[r²SCAN+U] V₂Co₂BaO₈ (I4₁/acd, no. 142): average frequency weighted by the Ba partial VDOS = 98 1/cm, average frequency weighted by the Co partial VDOS = 198 1/cm, average frequency weighted by the V partial VDOS = 417 1/cm, average frequency weighted by the O partial VDOS = 428 1/cm